First-principles data

r²SCAN run on Li2CuVS4 in P-42m, (100) surface finished: surface energy γ = 0.28 J/m2
r²SCAN run on La₃Sc₂Ga₃O₁₂ in Ia3̄d, (110)-oriented surface (remark: may be polar) finished: surface energy γ = 1.63 J/m2
r2SCAN+D4 run on Bi₂CdSe₂S₂ in R3̄m, (0001)-oriented surface finished: surface energy γ = 0.12 J/m2
r²SCAN run on Cu₃₇Ga₉Si₆ in R3m, (101̄1)-oriented surface finished: surface energy γ = 1.42 J/m2
GGA-PBEsol run on TiNbB₄ in P6/mmm, (101̄2)-oriented surface finished: surface energy γ = 2.82 J/m2
r²SCAN run on ZnMoO₄ in P2/c, (111)-oriented surface finished: surface energy γ = 0.59 J/m2
r²SCAN run on ScInTeSe in R3m, (0001)-oriented surface finished: surface energy γ = 0.13 J/m2
r2SCAN+rVV10 run on Mg3H4O in Cmcm, (041) surface finished: surface energy γ = 0.67 J/m2
r²SCAN run on RuPtAl₂ in P4/mmm, (111)-oriented surface finished: surface energy γ = 1.97 J/m2
r2SCAN+rVV10 run on MgAs₂Cl₂ in P3̄m1, (101̄5)-oriented surface finished: surface energy γ = 0.46 J/m2
r2SCAN+rVV10 run on NaCl-type InTe, (100)-oriented surface finished: surface energy γ = 0.38 J/m2
r²SCAN run on Cs₂MnWN₄ in Cm, (001)-oriented surface (remark: perhaps lowered by a distortion) finished: surface energy γ = 0.49 J/m2
r²SCAN run on BiInO₃ in Pnma, (121)-oriented surface (remark: perhaps lowered by a distortion) finished: surface energy γ = 0.92 J/m2
r²SCAN run on Fe₃Rh₂Ir₃ in P4/mmm, (103)-oriented surface finished: surface energy γ = 2.43 J/m2
r²SCAN run on LiScGe in P6̄2m, (303̄1)-oriented surface finished: surface energy γ = 1.30 J/m2
r²SCAN run on TaTc in Pm3̄m, (111)-oriented surface finished: surface energy γ = 3.57 J/m2